m-HfO2, Al_Hf-H_i complex, M_tot = 1 μ_B at q = +1, M_tot = 0 μ_B at q = 0 by r²SCAN (remark: the same atoms are lower as another defect; one charge would lose its carrier to a band; such energies were too low in their lab check) -> vertical emission energy for radiative electron capture at charge state +1 3.72 eV
baddeleyite (ZrO2), point defect Ru_Zr, M_tot = 2 μ_B at q = 0, M_tot = 1 μ_B at q = -1 by HSE06 (remark: the host also self-traps holes; such energies were too low in their lab check) -> vertical photoluminescence energy for hole capture at charge -1 1.93 eV, vertical photoionization energy for hole emission from charge state 0 3.63 eV